Computed values

Q: What does evGW0@r²SCAN give for GaAl2Sb3 (gallium aluminum antimonide) (P3m1, no. 156) (under 6 GPa pressure)?
A: The calculated smallest direct gap is 1.826 eV.

Q: What does r²SCAN+SOC give for Al3 Bi2 Ga1 P2 (R3m, no. 160) ((0001) plane strained biaxially by -0.75%)?
A: The energy relative to the unstrained cell is 1.188 meV/atom and the mean in-plane stress, positive in tension is -0.991 GPa.

Q: What does r²SCAN+D3(BJ)-ATM give for ordered InP0.25Sb0.75 (P-4m2, no. 115)?
A: The formation energy is -0.2 eV/atom.

Q: What does PBEsol give for Br2 I1 Li1 (P63/mmc, no. 194) (uniaxially strained by +1% along [1-100]) (remark: without LO-TO splitting)?
A: The highest zone-center phonon frequency is 255 cm-1.

Q: What does SOGGA11-X give for Hg2STe (P-4m2)?
A: The volume is 31 Å³/atom.

Task: estimate the MS-PBEl result for CsNaAg2Te2 (cesium sodium silver telluride) (P-3m1, no. 164).
Answer: mean electron effective mass 0.08 m_e

Task: estimate the WC result for alpha′-Ag3In (uniaxially strained by -1% along [111]) (remark: doubtful: the k-mesh, or the interpolation on it, may be too coarse).
Answer: energy relative to the unstrained cell 0.209 meV/atom and uniaxial stress, positive in tension -0.720 GPa

Q: What does HSE06 give for the Zr-Ru-Pt-Zn compound ZrRuPtZn (Pmmm, no. 47) (remark: without LO-TO splitting)?
A: The highest zone-center phonon frequency is 220 cm-1.

Q: What does LDA give for Pb4Cd2S3Se3 (C2/m) (remark: doubtful: it includes the strain energy of another functional's geometry)?
A: The formation energy is -0.5 eV/atom.

Task: estimate the r²SCAN+D3(BJ) result for Al1 As1 Se1 Sn1 (P3m1, no. 156).
Answer: volume 27 Å³/atom

Task: estimate the r²SCAN result for H1 Rb1 Se1 (P-1, no. 2).
Answer: volume 29 Å³/atom

Task: estimate the HSE06 result for Y6In2O (Fm-3m).
Answer: calculated band gap 0.0 eV

Q: What does LDA give for the Ca-Mn-Sn compound CaMnSn (P4/nmm, no. 129) (in the CaRhSn lattice)?
A: The net magnetic moment is 1.2 μB/atom.

Task: estimate the r²SCAN result for the Ti-Mo-Cu-Ag compound TiMo5CuAg (Pmm2, no. 25).
Answer: volume 15 Å³/atom

Q: What does HSE06 give for B1-MoN (Fm-3m)?
A: The calculated band gap is 0.0 eV.
When MoN (Fm-3m) is measured, the band gap is 0 eV (B1, a metal, no gap).

Q: What does r²SCAN give for the V-Cu-Al compound VCuAl (I4mm, no. 107) (in the TaCuAl lattice)?
A: The resistivity times mean free path, ρλ (along c) is 56.29 10⁻¹⁶ Ω m².